Simulation summary

With r2SCAN+rVV10, we obtain for IrGa3S3 in #8 a cell volume per atom of 18.0 A^3/atom.
With r2SCAN+D4, we obtain for NiAs-type ZrTe in #194 a formation energy per atom of -0.98 eV/atom.
With r²SCAN, we obtain for HfBi in Cmcm a cell volume per atom of 24.6 A^3/atom.
With r2SCAN+rVV10, we obtain for GaInS3 in #160 an electron density-of-states effective mass of 0.21 mₑ, an effective electron mass mn* in the direction of lowest mass of 0.18 mₑ, an electron effective mass in the heaviest direction of 0.33 mₑ, a vertical energy gap from the conduction band edge to the next band up of 2.18 eV, a hole DOS mass of 7.30 mₑ and a minimum eigenvalue of the hole effective-mass tensor of 1.15 mₑ.
Calculations on δ-NbH2 with r²SCAN yield a r2SCAN electron-phonon resistivity at 300 K in the lowest-resistivity direction of 13.47 uOhm cm, a ρ_max/ρ_min over crystal directions in r2SCAN of 1, a ρph(77 K) from Ziman's formula with r2SCAN of 1.73 uOhm cm, a temperature coefficient of the phonon-limited resistivity at 300 K of 0.39 % per K, a Drude relaxation time at 300 K (r2SCAN) of 9.9 fs and a plasma energy ħω_p (r2SCAN) of 6.06 eV.
With PBEsol, for the best-conducting or the mean polarisation, we obtain for ordered PdIn0.75Ga0.25 in #229 (wavelength: 633, thickness: 10) (remark: above a zero of ε1 at 2.63 eV that is too damped to count) a lowest plasmon energy ħω_p (highest-conductivity or averaged polarization) of 11.62 eV.
With HSE06, we obtain for W2InKO8 in #164 a theoretical minimum direct energy gap of 6.33 eV.
With r²SCAN, we obtain for NbIrBa2O6 in #123 a cell volume per atom of 13.4 A^3/atom.
Calculations on Tc2ZrPa in #225 with PBEsol, fully quasi-harmonic yield an average linear CTE at 300 K from full quasi-harmonic PBEsol calculations of 6.6 ×10⁻⁶ K⁻¹.
Calculations on baddeleyite-type NbON in #14 with r²SCAN yield a high-frequency dielectric constant ε∞ (r2SCAN) of 9.51.
With r2SCAN+rVV10, we obtain for TaO4Cl in #11 a theoretical minimum direct energy gap of 2.62 eV.
With r2SCAN, at 300 K with vibrations, we obtain for Sc3Be8P8 in P-3m1 an equilibrium volume at 300 K (r2SCAN + phonons) of 14.98 A^3/atom.